Simulation summary

According to WC, ZrMnZn3Hg (space group R3m) (+2.4% uniaxial strain along [0001]) has a net moment of 0.2 μB per atom.

At the GGA-PBEsol level, GdMnRuSn2 (space group I-4m2) shows a net moment of 0.8 μB per atom.

According to r²SCAN, MgVN2 (space group P6_3/mmc) (in the MgMoN2 lattice) has a net moment of 0.2 μB per atom.

At the MS-B86bl level, YbMn2Ga2 (space group I4/mmm) (remark: not the ground state; 4f moments left out) shows a net moment of 1.2 μB per atom.

At the HSE level, Ce2Se2BrCl (space group P-4m2) shows a net moment of 0.3 μB per atom.

According to GGA-PBEsol, FeNi2Ga (space group P4/mmm) (under 7.5 GPa) has a net moment of 0.8 μB per atom. Experimentally, FeNi2Ga (orthorhombic martensite) at ambient pressure has a saturation moment per atom of 0.792 μB (5 K).

At the GGA-PBEsol level, Mn4FePtNi4 (space group P4/m) shows a net moment of 2.0 μB per atom.

At the PBEsol+SOC level, MnPd2PtNi4 (space group P4/mmm) shows a net moment of 0.8 μB per atom.

According to vdW-DF-cx, CaLaIrCo (space group Amm2) has a net moment of 0.2 μB per atom.

At the GGA-PBEsol level, Mn2Ir3Ge (space group P-3m1) (under 6 GPa) shows a net moment of 1.5 μB per atom.

According to r²SCAN, LuRh2Ni (space group P4/mmm) (in the LuPt2Ni lattice) has a net moment of 0.3 μB per atom.

At the HSE level, Mg2In3MnS8 (space group R-3m) shows a net moment of 0.3 μB per atom.

At the HSE level, HfTi2Cr2N5 (space group R3m) (R3m atomic arrangement with 30% mixed pairs) (remark: not the ground state) shows a net moment of 0.4 μB per atom.

According to HSE, Fe3CoSi4 (space group R3) has a net moment of 0.6 μB per atom.

At the v2-sregTM level, FePtPd2 (space group P3m1) (on the lattice of FeCoPd2) shows a net moment of 0.9 μB per atom.

At the PBE0 level, LuVNO (space group P4/mmm) (+4.5% biaxial strain in the (001) plane) shows a net moment of 0.0 μB per atom.

According to GGA-PBEsol, Ti2Fe2Ir2SnAl (space group P-4m2) has a net moment of 0.1 μB per atom.

According to GGA-PBEsol, V5Ge3 (space group P6_3/mcm) (under biaxial strain of +3% in the (0001) plane, other dimensions fixed) has a net moment of 0.2 μB per atom.

At the revTPSS level, CrRh4 (space group I4/m) shows a net moment of 0.3 μB per atom.

According to HSE06+D3(BJ), HfPtVS6 (space group P-31c) has a net moment of 0.1 μB per atom.

At the WC level, KReF6 (space group Fm-3m) shows a net moment of 0.2 μB per atom.

According to GGA-PBEsol, AgCu4CoSn2 (space group Pmm2) ((010) biaxial strain, ε = +2%) (remark: doubtful) has a net moment of 0.1 μB per atom.

At the HSE level, Mo2CrN (space group P63/mmc) shows a net moment of 0.7 μB per atom.

At the rVV10 level, CoRu2Sb (space group Fm-3m) ((111) biaxial strain, ε = +1%) shows a net moment of 0.6 μB per atom.

According to HSE, LuMn6Se8 (space group Fm-3m) ([111] axis strained uniaxially by +2%) (remark: not the ground state) has a net moment of 1.9 μB per atom.

At the MS2 level, VCo (space group P4/nmm) shows a net moment of 0.6 μB per atom.

At the rMS-RPBEl level, U2Rh2Ga (space group P4/mbm) shows a net moment of 0.5 μB per atom.

At the HSE level, NiCo2HfO6 (space group R3) (under biaxial strain of +2.4% in the (0001) plane, other dimensions fixed) shows a net moment of 0.2 μB per atom.

At the BEEF-vdW level, Ni4Au3 (space group I4/mmm) (remark: doubtful: it relaxed to a cell whose proportions differ from the given one's by over 8%) shows a net moment of 0.3 μB per atom.

At the r2SCAN+D3(BJ) level, CuAs2O6 (space group P-1) ([010] axis strained uniaxially by -2.4%) shows a net moment of 0.1 μB per atom.

According to DFT-LDA, Co6PtGe4 (space group P3m1) has a net moment of 0.2 μB per atom.

At the PBEsol+SOC level, CeSeF (space group P6_3/mmc) shows a net moment of 0.3 μB per atom.